First-principles data

Within DFT-r2SCAN, Na2LaPuO6 in P21/c is found to have a distance to the convex hull of 33 meV per atom, an energy of cohesion of 5.27 eV/atom, a mass density of 6.05 g/cm³ and a spin-orbit-corrected formation energy per atom of -2.704 eV/atom.
Within DFT-r2SCAN, NbRh2Au in #123 is found to have an unscreened plasma energy of the conduction electrons of 3.26 eV, a smallest principal Drude plasma energy ħω_p of 3.00 eV, a lowest plasmon energy ħω_pl of 12.43 eV, a solar absorptance at zero transmittance of 37 %, a luminous transmittance of a 10 nm thick film of 8 % and a spectral extent of optical hyperbolicity of 0.00 eV.
Cs2Zn3I8 in #8 was studied in r2SCAN+rVV10, where its average Bader volume of Cs equals 41.0 Å³, its average Bader volume of Zn equals 15.6 Å³ and its average Bader volume of I equals 49.6 Å³.
CaIrAl5 in #123 was studied in DFT-r2SCAN, where its average Bader volume of Ca equals 12.5 Å³, its average Bader volume of Ir equals 42.2 Å³ and its average Bader volume of Al equals 14.5 Å³.